## YAlSi2 [P-3m1]
r²SCAN results
volume: 19.7 Å³/atom